1. ScAuBa2O6 in No. 166: r²SCAN hole effective mass in the ab plane 3.0 m_0, effective hole mass along the crystallographic c axis 2.9 m_0
2. C6H2Br2N2O in No. 19: r2SCAN+rVV10 effective hole mass along the crystallographic c axis 8.6 m_0, mh* along b 11 m_0, a-axis hole mass mh,a 35 m_0
3. ZnIO4H in No. 9: r2SCAN+rVV10 hole mass mh at 5 degrees from [101] 1.1 m_0, mh* along b 2.5 m_0, hole mass mh at 2 degrees from [10−1] 7.2 m_0
4. HoPm2Rb3Se6 in No. 12: r2SCAN+rVV10 a-axis hole mass mh,a 0.53 m_0, mh* along b 0.54 m_0, mh* (⊥ ab plane) 3.3 m_0
5. TiCeCsS4 in No. 11: r2SCAN+rVV10 mh* along b 42 m_0
6. YICl2 in No. 12: r2SCAN+rVV10 m* of holes at 3° from the normal to (001) 3.4 m_0, effective hole mass along a direction 3° from the a axis 15 m_0, mh* along b 26 m_0
7. C2H6MnO6S in Fddd: r2SCAN+U+rVV10 mh* along b 15 m_0, effective hole mass along the crystallographic c axis 26 m_0, a-axis hole mass mh,a 42 m_0
8. Sc2OSe2 in Ibam: r²SCAN effective hole mass along the crystallographic c axis 0.21 m_0, mh* along b 0.36 m_0, a-axis hole mass mh,a 0.69 m_0
9. Ba2HgO3 in R-3m: r²SCAN hole effective mass in the ab plane 3.4 m_0, effective hole mass along the crystallographic c axis 3.5 m_0
10. CoV3O8 in Iba2: r2SCAN+U effective hole mass along the crystallographic c axis 4.3 m_0
11. C7H19Cl2CuN3 in No. 2: r2SCAN+rVV10 effective hole mass along a direction 9° from the a axis 29 m_0, effective mass of holes at 9° to the ac-plane normal 44 m_0
12. CoTaO4 in P2/c: r2SCAN+U hole effective mass mh* at 14° from the (100) normal 1.5 m_0, mh* along b 2.4 m_0, hole effective mass at 14 degrees from the crystallographic c direction 3.3 m_0